DFT results

Task: estimate the hybrid DFT (HSE06) result for neutral H at an interstitial site (H<sub>i</sub>) in Ge<sub>2</sub>Sb<sub>4</sub>STe<sub>7</sub> (Cm, #8) (42-atom supercell, elemental reference states) (remark: doubtful: it includes the strain energy of another functional's geometry).
Answer: formation energy 0.31 eV

Task: estimate the HISS+SOC result for a (100) slab of Zr<sub>4</sub>RhGe (I422, #97) (film thickness 6.5 Å).
Answer: work function 3.09 eV

Q: What does SCAN+rVV10 give for a (100) slab of Cd<sub>5</sub>SSe<sub>4</sub> (I-4m2, #119) (film thickness 4.3 Å) (remark: doubtful: it includes the strain energy of another functional's geometry)?
A: The surface energy is 0.39 J/m².

Q: What does HSE12 give for a (110) slab of Hf<sub>2</sub>ZrNi (P4/mmm, #123) (film thickness 11.2 Å) (remark: doubtful: it includes the strain energy of another functional's geometry)?
A: The surface energy is 1.66 J/m².

Q: What does DFT (r2SCAN) give for TlCu3S2 (C2/m)?
A: The volume is 18.0 Å³ per atom.

Task: estimate the DFT-PBEsol result for the (001) surface of MnSbSe2Br (Pnma) (12.7 Å film) (remark: not the ground state).
Answer: ionization potential 4.28 eV

Task: estimate the vdW-DF-C09 result for a substitutional Bi impurity at the Si site (Bi<sub>Si</sub>) (6-fold site) in ScIr<sub>6</sub>Si<sub>4</sub> (P-6m2, #187) (1 of 12 replaced) (remark: doubtful: it includes the strain energy of another functional's geometry).
Answer: substitution energy 4.17 eV

Q: What does DFT (r2SCAN) give for a (001) slab of HfAuIn (Cmcm, #63) (film thickness 6.8 Å)?
A: The work function is 3.72 eV.

Q: What does hybrid DFT (HSE06) give for a film, in (010) orientation, of Nb<sub>3</sub>WMo<sub>2</sub> (~8 Å thick ({100} of the parent tetragonal lattice), outermost Mo replaced by Ta)?
A: The density of states within about 0.2 eV of the Fermi level is 0.725 states/eV per atom.

Task: estimate the DFT (LDA) result for Bi substituting for Sn in NbSnS2Se2 (P-3m1) (1 in 4).
Answer: density of states within about 0.4 eV of the Fermi level 0.388 states/eV per atom

Task: estimate the DFT (r2SCAN) result for a substitutional Sr impurity at the Ba site (Sr<sub>Ba</sub>) (site 2 of 2) in BaGaGe (P6<sub>3</sub>/mmc, #194) (1 of 12 replaced).
Answer: substitution energy 0.12 eV

Q: What does hybrid DFT (HSE06) give for a substitutional B impurity at the N site (B<sub>N</sub>) in Ti<sub>4</sub>ZnInN<sub>2</sub> (P-6m2, #187) (1 of 8 replaced)?
A: The substitution energy is 2.34 eV.